Simulation summary

r2SCAN + SOC run on C₁₀H₁₀Cl₂N₂O₈ (space group P2₁/c, monoclinic) finished: VB spin splitting = 0.00 meV, spin-splitting parameter α of the valence band = 0.00 eV Å, CB spin splitting = 0.00 meV, k-linear conduction-band spin-splitting coefficient = 0.00 eV Å
r2SCAN + SOC run on Rb₃WO₃F₃ (space group R3, rhombohedral) finished: VB spin splitting = 0.00 meV, CB spin splitting = 0.00 meV, k-linear conduction-band spin-splitting coefficient = 0.06 eV Å
r2SCAN + SOC run on YBiO₄ (space group I4₁/a, tetragonal) finished: VB spin splitting = 0.00 meV, spin-splitting parameter α of the valence band = 0.00 eV Å, CB spin splitting = 0.00 meV, k-linear conduction-band spin-splitting coefficient = 0.00 eV Å
r2SCAN + SOC run on Rb2Ca(SeO3)2 (space group R-3m) finished: VB spin splitting = 0.00 meV, spin-splitting parameter α of the valence band = 0.00 eV Å, CB spin splitting = 0.00 meV, k-linear conduction-band spin-splitting coefficient = 0.00 eV Å